- Ba5AgP (P21/m, #11): r²SCAN dNN(Ba–P) 3.22 Å, dNN(Ba–Ag) 3.45 Å
- UOsGa5 (P4/mmm, #123): r²SCAN average net Bader charge per U atom 1.28 e, average net Bader charge per Os atom -1.23 e, average net Bader charge per Ga atom -0.01 e